Computed values

## a-InGaZnO4 (cooling rate 270 K/ps), 24 Zn atoms, sample 4, generated by quenching, no defect introduced
HSE06 on r²SCAN geometries results
remark: such values missed their lab check; a learned potential made the glass
mean absolute ⁶⁷Zn quadrupolar coupling constant C_Q over all sites: 25.3 MHz
average absolute ⁶⁷Zn NQCC (C_Q) across the 17 sites bonded to 4 O atoms: 25.0 MHz
average absolute ⁶⁷Zn NQCC (C_Q) across the 5 sites bonded to 5 O atoms: 24.1 MHz